Simulation summary

We ran PET-MAD-S 1.6 (machine-learned potential) on Ti6N6TeS2 (P-31m) and found that its bulk modulus K is 167 GPa.
We ran r²SCAN on W3Co2Al3 (P-62m) and found that its bulk modulus K is 208 GPa.
We ran HSE06 on NbAg2 (Immm) (in the unit cell of NbPt2) and found that its bulk modulus K is 223 GPa.
When CsRbZnFeH6 (P3m1) is calculated with GGA-PBEsol, the bulk modulus K is 28 GPa.
We ran r²SCAN on RhPb2 (Fm-3m) and found that its bulk modulus K is 85 GPa.
When CaSnCl4 (C2/m) (in the unit cell of CaSnBr4) is calculated with rev-vdW-DF2, the bulk modulus K is 4 GPa.
When LuNi6Se8 (Fm-3m) is calculated with GGA-PBEsol, the bulk modulus K is 77 GPa.
We ran r²SCAN on HfNi4Hg (F-43m) and found that its bulk modulus K is 193 GPa.
We ran MACE-MPA-0 (machine-learned potential) on InGaBi2 (P3m1) and found that its bulk modulus K is 34 GPa.
We ran r²SCAN on Ti2V3Fe (R-3m) and found that its bulk modulus K is 182 GPa.
When CaPt2Al (P4/mmm) is calculated with SevenNet-l3i5 (machine-learned potential), the bulk modulus K is 120 GPa.
When ordered Si0.5Sn0.5 (I-4) is calculated with GGA-PBEsol, the bulk modulus K is 63 GPa.
We ran GGA-PBEsol on Ag6HgGa (P4/mmm) and found that its bulk modulus K is 110 GPa.
When rhombohedral perovskite KNbO3 is calculated with HSE06, the bulk modulus K is 115 GPa. Experiment gives KNbO3 (orthorhombic, Amm2) a bulk modulus of 143 GPa (300 K, isothermal, Murnaghan fit to 12 GPa, high-pressure X-ray diffraction).
When ZrNi2Si (P6_3/mmc) is calculated with SevenNet-l3i5 (machine-learned potential), the bulk modulus K is 171 GPa.
We ran PET-OMat-S (machine-learned potential) on ordered Ga0.2In0.8P0.4As0.6 (R3m) and found that its bulk modulus K is 54 GPa.